1. In0.1875Al0.625Ga0.1875N/In0.125Al0.875N on GaN(0001): HSE06 + SOC conduction band step from the first layer to the second layer 0.483 eV, computed band gap of the first layer 3.664 eV, computed band gap of the second layer 4.338 eV